First-principles data

rhombohedral GaRhF<sub>6</sub> (R-3, rhombohedral) (at 300 K) was studied in r²SCAN, where its wavenumber below which modes carry 50% of the heat in a polycrystal with 100 nm grains equals 93 1/cm and its wavenumber below which modes carry 90% of the heat in a polycrystal with 100 nm grains equals 198 1/cm. Within r²SCAN, NbO2F (Cc) (at 300 K) is found to have a wavenumber below which modes carry 50% of the heat in a polycrystal with 100 nm grains of 98 1/cm and a wavenumber below which modes carry 90% of the heat in a polycrystal with 100 nm grains of 294 1/cm.